First-principles data

We ran DFT-r2SCAN on tetragonal Pt₂GaGe₃ (P-4m2) and found that its formation energy from the elements is -0.40 eV/atom.
When cubic LuCoTe (F-43m) is calculated with DFT-r2SCAN, the formation energy from the elements is -0.68 eV/atom.
We ran DFT-r2SCAN on tetragonal triiron nitride (I4₁/amd) and found that its formation energy from the elements is 0.34 eV/atom.
We ran DFT-r2SCAN on monoclinic sodium disilicate (P2₁) and found that its formation energy from the elements is -2.72 eV/atom. Experimentally, Na2Si2O5 (phase not stated) has a formation enthalpy of -2473.6 kJ/mol (298 K).
When cubic Pd₃S₄ (Pm-3n) is calculated with DFT-r2SCAN, the formation energy from the elements is -0.13 eV/atom.
We ran HSE06+D3 on Rb2CaSn (P63/mmc) and found that its formation energy from the elements is -0.26 eV/atom.
When BeCdZn2P4 (P21) is calculated with DFT-r2SCAN, the formation energy from the elements is -0.18 eV/atom.
We ran r²SCAN+rVV10 on monoclinic AlVO₂(OH)₂ (C2/m) and found that its formation energy from the elements is -2.30 eV/atom.
We ran DFT-HSE06 on Be2PtS3 (P-4m2) and found that its formation energy from the elements is -0.99 eV/atom.
When rhombohedral Ag₈SF₆ (R-3) is calculated with DFT-r2SCAN, the formation energy from the elements is -0.97 eV/atom.
When Sn4WO11 (P-1) is calculated with DFT-r2SCAN, the formation energy from the elements is -1.95 eV/atom.
We ran DFT-r2SCAN on rhombohedral AlRhO₃ (R3m) and found that its formation energy from the elements is -2.10 eV/atom.
When hexagonal LuHf₃Be₄Ge₄ (P-6m2) is calculated with DFT-PBEsol, the formation energy from the elements is -0.61 eV/atom.
When rhombohedral KNaScInO₄ (R3m) is calculated with DFT-r2SCAN, the formation energy from the elements is -2.45 eV/atom.
We ran DFT-r2SCAN on orthorhombic CuTaMoO₆ (P2₁2₁2) (spin-unpolarized) and found that its formation energy from the elements is -2.15 eV/atom.
We ran DFT-HSE06 on monoclinic Cu₂NiGeO₄ (C2/m) and found that its formation energy from the elements is -1.23 eV/atom.
We ran DFT-r2SCAN on MgZn4O5 (Imm2) and found that its formation energy from the elements is -1.87 eV/atom.
When hexagonal Ge₂Nb₂N₅ (P6₃/mmc) is calculated with DFT-r2SCAN, the formation energy from the elements is -0.65 eV/atom.
When monoclinic TaBi₇H₂ (C2/m) is calculated with DFT-r2SCAN, the formation energy from the elements is -0.01 eV/atom.
When LaBiTe (P4/nmm) is calculated with r²SCAN+D4, the formation energy from the elements is -1.43 eV/atom.
We ran DFT-r2SCAN on rhombohedral La₆PoO₁₂ (R-3) and found that its formation energy from the elements is -3.19 eV/atom.
When orthorhombic Mg₂RuB₆ (Pbam) is calculated with r²SCAN+rVV10, the formation energy from the elements is -0.28 eV/atom.
When rhombohedral LiGa₆Ge (R-3m) (spin-unpolarized) is calculated with r²SCAN+rVV10, the formation energy from the elements is -0.11 eV/atom.
When orthorhombic NaPtIr₂O₆ (Cmmm) is calculated with DFT-PBEsol, the formation energy from the elements is -0.95 eV/atom.
When hexagonal KNbSe₂ (P6₃/mmc) is calculated with r²SCAN+rVV10, the formation energy from the elements is -1.20 eV/atom.
We ran DFT-r2SCAN on cubic Mg₆GeO₈ (Fm-3m) and found that its formation energy from the elements is -2.77 eV/atom.
We ran r²SCAN+rVV10 on tetragonal Cu₂Ag₂Sn (P4/m) and found that its formation energy from the elements is 0.11 eV/atom.
When orthorhombic Rb₄FeCrO₈ (Pmn2₁) is calculated with r²SCAN+U, the formation energy from the elements is -1.74 eV/atom.
We ran r²SCAN+rVV10 on trigonal NaC₃ (P-3m1) and found that its formation energy from the elements is 0.02 eV/atom.
When cubic MgGaF₃ (Pm-3m) is calculated with DFT-r2SCAN, the formation energy from the elements is -2.90 eV/atom.
When tetragonal CaIn₄Pb₄ (I4/mmm) is calculated with DFT-r2SCAN, the formation energy from the elements is -0.12 eV/atom.
We ran r²SCAN+D4 on tetragonal HfNbBi₂ (P4/nmm) and found that its formation energy from the elements is -0.17 eV/atom.